Simulation summary

formula & case & theory & remark & WF [eV] \\
\hline
TiSSe & sheet & DFT (r2SCAN) & doubtful & 5.5 \\
Ge1 O2 V2 & atomically thin sheet & DFT (PBEsol) & - & 5.4 \\
Pt2 S4 Se1 Te3 Zr2 & atomically thin sheet & WC & - & 4.6 \\
S1 Se3 Sn4 Te4 & atomically thin sheet, in-plane ε_xx = ε_yy = -1% & r²SCAN+D3(BJ) & doubtful & 5.6 \\
Re2 S3 Se1 & atomically thin sheet & rSCAN & doubtful & 4.9 \\
Se4 Sn1 Zr1 & atomically thin sheet, in-plane ε_xx = ε_yy = +1.2% & RPBE & - & 6.0 \\
Se1 Te1 Zr1 & atomically thin sheet, in-plane ε_xx = ε_yy = -2% & DFT (PBE) & doubtful & 4.9 \\
Ga3 N1 Sb2 & atomically thin sheet & DFT (r2SCAN) & - & 4.7 \\
WMoO6 & sheet, +0.8% biaxial strain in its plane & DFT (PBEsol) & doubtful & 8.7 \\
NbO2 & sheet & MS2 & - & 7.1 \\
FeI2 (ferrous iodide) & atomically thin sheet & DFT (PBEsol) & - & 4.9 \\
Re1 S1 Se3 W1 & atomically thin sheet & DFT (PBEsol) & doubtful & 4.1 \\
Br1 Sb1 Se2 Sr1 & atomically thin sheet & vdW-DF-C09 & - & 4.8 \\
S4 W1 Zr1 & atomically thin sheet & DFT (PBE) & - & 6.1 \\
TiSe2 & sheet & WC & - & 5.4 \\
In2Te3 (diindium tritelluride) & atomically thin sheet, in-plane ε_xx = ε_yy = -2% & PBE+D2 & - & 5.1 \\
C (carbon) & atomically thin sheet, uniaxially strained in-plane by +0.5%, normal to a shortest lattice vector & DFT (LDA) & - & 4.5 \\
Nb1 S4 W1 & atomically thin sheet & DFT (PBE) & - & 5.9 \\
MoSnS2Se2 & sheet, on the lattice of ZrSnS2Se2 & hybrid DFT (HSE06) & doubtful: this k-mesh is coarse for a metal & 5.8 \\
NiO & sheet & DFT (PBEsol) & - & 5.0 \\
Cu2 P1 Sb1 Se6 & atomically thin sheet & DFT (r2SCAN) & doubtful & 4.9 \\
Bi2 Br2 Ti1 Zr1 & atomically thin sheet & revPBE & - & 4.3 \\
Ge2 S5 Sb2 & atomically thin sheet, in the Ge2Al2S5 lattice & DFT (PBE) & - & 4.6 \\
Hf1 Pt1 Se10 & atomically thin sheet & hybrid DFT (HSE06) & doubtful: this k-mesh is coarse for a metal & 5.5 \\